β-Si3N4(0001) with 6.0 NH2 and 6.0 NH per nm², etch step (*N)2(*NH)Si(OH) + HCl(g) → (*N)2(*NH)SiCl + H2O(g) (HCl replacing OH), 1.50 nm² cell by r2SCAN+rVV10 (remark: not checked against measurements) => reaction energy (from the separated reactants to the separated products) 0.31 eV, reaction energy (from the separated reactants to the adsorbed products, before desorption) -0.19 eV, desorption energy of the gaseous product 0.49 eV
amorphous Si42C10O64 cell representing H-free SiOC with 9 at.% C, reaction Si-C + HCl → Si-Cl + H-C of one molecule with one Si-C bond, r(Si–C) = 1.88 Å, one bond chosen for a low product energy, attacked SiO_3C_1, leaving CSi_4, angles to the bond 108°, 110°, 128° by r2SCAN+rVV10 (remark: this method missed its lab check on reaction energies; the glass is a bond-switching model) => reaction energy (from the free gas and the empty glass, negative if favourable) -1.84 eV
elementary step O2* → 2O* on the Rh(100) surface by rev-vdW-DF2 (remark: not checked against measurements) => reaction energy (each species adsorbed separately) -2.43 eV
dissociation of adsorbed Ir(CH2CHCHCH2) into Ir* and CH2CHCHCH2* on Ir(100) by RPBE//rev-vdW-DF2 (remark: this method puts whole depositions too far uphill) => reaction energy (each species adsorbed separately) 0.10 eV
clean m-HfO2(001), etch step *HfF2 + HF(g) → *HfF2-F + H (on 1 O), where F is shared with Hf (HF splitting its H-F bond; once the site has reacted with 2 HF), surface unit cell of 1.06 nm² by rev-vdW-DF2//r2SCAN+rVV10 (remark: not checked against measurements; the product is barely a minimum; the surface is metastable, as it has a lower form) => reaction energy (from the separated reactants to the product) -0.20 eV
elementary step CCHNH* → CCHN* + H* at the Co/Si-terminated (110) surface of CoSi2 by r2SCAN+rVV10//rev-vdW-DF2 (remark: not checked against measurements) => reaction energy (each species adsorbed separately) 0.20 eV
Ga2O3 in non-crystalline form, reaction Ga-O + HF → Ga-F + H-O of one molecule with one Ga-O bond, one site chosen for a low-lying TS, d(Ga–O) = 1.79 Å, ∠Ga–O–Ga = 103°, 4 O on the attacked Ga, 2 Ga on the leaving O by PBE0-D3(BJ) on r2SCAN+rVV10 geometries (remark: the same calculation in r2SCAN+rVV10 missed its lab check on reaction energies; a learned potential made the glass; other bonds change too; the search is unsure in glasses with a metal; the molecule falls apart with next to no barrier; the attacked bond doesn't fully break) => reaction energy (from the free gas and the empty glass, negative if favourable) -1.33 eV
a-SiO2 slab with a surface OH concentration of 4.1 per nm², reaction O-H* + O-Pd(acac)* → (O)2Pd* + Hacac (later ligand exchange; following O-H* + Pd(acac)2 → O-Pd(acac)* + Hacac; the grafted Pd is bonded to one O and one OH of the surface), 1.45 nm² surface cell by RPBE//r2SCAN+rVV10 (remark: not checked against measurements; one patch of a glass that a learned potential made; the initial surface has a lower form) => reaction energy (to the separated products, at the best site found) 1.99 eV
CC(O)CHC(C)O* → CCCHC(C)O* + O* on Al/Cu-terminated η2-CuAl(001) (axes b < c < a) by optB88-vdW//rev-vdW-DF2 (remark: not checked against measurements; the surface itself rearranges) => reaction energy (each species adsorbed separately) -1.11 eV
WO3 in non-crystalline form, reaction W-O + HBr → W-Br + H-O of one molecule with one W-O bond, 1.69 Å W–O, a typical choice, attacked W with 5 O around it, leaving O with 1 W around it by rev-vdW-DF2 on r2SCAN+rVV10 geometries (remark: the same calculation in r2SCAN+rVV10 missed its lab check on reaction energies; a learned potential made the glass; its cells are open ones, with large voids; the search is unsure in glasses with a metal; the attacked bond doesn't fully break) => reaction energy (from the free gas and the empty glass, negative if favourable) -0.17 eV
the reaction CH3CH2OH* → CH3CHOH* + H* on Ru(0001) precovered with 9.8 CO per nm², 1.02 nm² cell by rev-vdW-DF2 (remark: not checked against measurements; includes a transfer of charge that depends on the cell, and is probably overstated) => reaction energy (each species adsorbed separately) 0.26 eV
decomposition of Al(CH3)2Cl* to Al(CH3)2* + Cl* over Al/Co-terminated CoAl(110) in the presence of coadsorbed CH3 (6.6 nm⁻²), 0.91 nm² surface supercell by rev-vdW-DF2 (remark: this method puts whole depositions too far uphill; the layer rearranges into a higher form than its reference, and a lower one may exist; an adsorbed state may be short-lived) => reaction energy (each species adsorbed separately) 0.12 eV
Nb2O5 in non-crystalline form, reaction Nb-O + HBr → Nb-Br + H-O of one molecule with one Nb-O bond, lowest value found among bonds of this type by r2SCAN+rVV10 (remark: this method missed its lab check on reaction energies; a learned potential made the glass; the search is unsure in glasses with a metal; the attacked bond doesn't fully break) => reaction energy (from the free gas and the empty glass, negative if favourable) -1.13 eV
(-111) surface of monoclinic ZrO2, hydroxylated with 4.5 bridging OH per nm², reaction O-H* + Zr(MeCp)2Me(OMe) → O-Zr(MeCp)2(OMe)* + CH4 (first ligand exchange), 1.33 nm² surface cell by r2SCAN+rVV10 (remark: not checked against measurements) => reaction energy (from the separated reactants to the separated products) -2.80 eV, reaction energy (from the separated reactants to the separated products, at the best site found) -3.00 eV, reaction energy (from the separated reactants to the adsorbed products, before desorption) -3.10 eV, desorption energy of the gaseous product 0.30 eV
the reaction Si3H8* + F* → SiH3SiH2SiH2* + HF* on Si/Ti-terminated Ti5Si3(0001) by optB88-vdW//rev-vdW-DF2 (remark: not checked against measurements; the program warned about an electronic state; an adsorbate has partly split) => reaction energy (each species adsorbed separately) 1.73 eV
reaction Si3H8* → SiH3SiH2* + SiH3* on Ni-terminated δ-Ni2Si(100) (axes b < a < c) precovered with 5.7 Cl per nm², 1.05 nm² surface supercell by rev-vdW-DF2 (remark: not checked against measurements; an adsorbed state may be short-lived; it may split as it lands; the layer rearranges into a higher form than its reference, and a lower one may exist; an adsorbate has partly split) => reaction energy (each species adsorbed separately) -1.59 eV
elementary step Al(N(CH3)2)(C5H4Et)* -> Al(N(CH3)2)* + C5H4Et* over Al/Ru-terminated RuAl(110) by rev-vdW-DF2 (remark: this method puts whole depositions too far uphill; an adsorbate's ring lies on the surface, and has nearly left its metal) => reaction energy (each species adsorbed separately) -0.20 eV
the reaction Al(Me-amd)* → Al* + Me-amd* on Al-terminated Ni2Al3(10-11), Me-amd: N,N'-dimethylacetamidinate by optB88-vdW//rev-vdW-DF2 (remark: this method puts whole depositions too far uphill) => reaction energy (each species adsorbed separately) -0.43 eV
the reaction MoO2I2* + BH2* → MoO2I* + BH2I* on Mo(111) by r2SCAN+rVV10//rev-vdW-DF2 (remark: this method puts whole depositions too far uphill; a bond is so stretched that an adsorbate may be little more than its pieces; a pose with a barely broken bond is lower) => reaction energy (each species adsorbed separately) 4.04 eV
dissociation of adsorbed SiHCH3 into adsorbed CH3 and SiH on the Si-terminated Mo5Si3(110) surface by optB88-vdW//rev-vdW-DF2 (remark: not checked against measurements) => reaction energy (each species adsorbed separately) 0.24 eV
otherwise bare β2(2×4)-reconstructed InAs(001) surface, reaction C2H5* + H* → C2H6(g) (recombinative desorption) at a threefold atom at the trench's edge and the dimer atom that it bears (In-C2H5 and As-H), surface cell area 2.96 nm² by rev-vdW-DF2//r2SCAN+rVV10 (remark: not checked against measurements) => reaction energy (to the separated products) -0.44 eV, reaction energy (to the adsorbed products, before desorption) -0.69 eV, desorption energy of the gaseous product 0.24 eV
bare (11-20) face of 4H-SiC, etch step SF4(g) → F (on 1 Si) + SF3 (on 1 C) (SF4 breaking its S-F bond), surface unit cell of 1.07 nm² by rev-vdW-DF2//r2SCAN+rVV10 (remark: not checked against measurements) => reaction energy (from the separated reactants to the product) -2.66 eV
MgF2(110), ligand transfer F* + GaCl3 → Cl* + GaFCl2, which hands Cl to a top Mg atom (originally bonded to 5 F), surface unit cell of 1.58 nm² by RPBE//r2SCAN+rVV10 (remark: not checked against measurements; the ligand ends on another atom) => reaction energy (from the separated reactants to the separated products) 0.85 eV
the reaction cyclo[CCHCHCHCH]* → cyclo[CCCHCHCH]* + H* on Mo/N-terminated β-Mo2N(001) by RPBE//rev-vdW-DF2 (remark: not checked against measurements) => reaction energy (each species adsorbed separately) -0.04 eV